| crystal | symmetry | case | functional | workfunction [eV] |
|---|---|---|---|---|
| NiRh3Cd2 | R-3m | (11-20) surface plane, no spin | r²SCAN | 4.4 |
| Pd2BiSe | P-6m2 | (11-22) surface plane | r2SCAN+rVV10 | 4.6 |
| Y3PtAg2 | P4/mmm | (110) surface | r²SCAN | 3.3 |
| CoSn | P6/mmm | (20-21) surface, no spin | PBEsol | 4.6 |
| Tb2Co2Al | Immm | (001) surface plane | r²SCAN | 2.3 |
| PrHf4N6 | Cmcm | (130) surface plane | r²SCAN | 1.9 |
| Ho2CuS | Cmcm | (111) surface | r²SCAN | 3.0 |
| ScFe2 | Fd-3m | (111) surface | r²SCAN | 3.1 |
| LuRhSn | P-62m | (30-32) surface plane | r²SCAN | 4.0 |
| Rh6AgIn5 | Cmmm | (132) surface | r²SCAN | 4.6 |
| Ta4CoBe | I422 | (332) surface, no spin | r²SCAN | 4.4 |
| GdHfRh2 | Fm-3m | (211) surface plane | r²SCAN | 3.4 |
| ThRu3Si2 | P6/mmm | (21-31) surface plane | r²SCAN | 4.3 |
| LaNi2In2 | C2/m | (310) surface plane, no spin | r2SCAN+rVV10 | 3.9 |
| Pt7CdGe2 | I4/mmm | (118) surface plane | r²SCAN | 5.1 |
| MnPt4Cu3 | I4/mmm | (114) surface | r²SCAN | 5.1 |